Calculated properties

DFT (LDA) predicts that a (0001) film of Pt₂Ni (about 13 Å thick ({111} on the underlying cubic axes), with Rh for the outermost Pt) has a workfunction of 5.43 eV.

DFT-PBE gives the (101̄0) surface plane of diiron silicide (Fe₂Si) [#164] (6.8 Å film) a workfunction of 4.60 eV.

DFT-PBE gives the (110) surface plane of NbWC₂ [#123] (6.6 Å film) a workfunction of 4.03 eV.

PBE+D3(BJ) predicts that the (001) surface of BaSi [Cmcm] (8.2 Å film) has a workfunction of 2.44 eV.

In the lab, Ag (Fm-3m) shows a work function of 4.74 eV. vdW-DF-cx predicts that the (0001) surface of Ag [R-3m] (7.1 Å film) (remark: doubtful) has a workfunction of 4.69 eV.

DFT (LDA) gives the (112̄0) surface plane of TiMoN₂ [#187] (7.2 Å film) a workfunction of 3.99 eV.

DFT-PBEsol predicts that the (010) surface plane of Al₄PAsSb₂ [#8] (6.2 Å film) (remark: doubtful) has a workfunction of 5.12 eV.

When the (111) surface of Rh (Fm-3m) is measured, the work function is 5.2 eV (single crystal, (111) face). DFT-PBE predicts that the (111) surface plane of rhodium (Rh) [#225] (8.7 Å film) has a workfunction of 5.13 eV.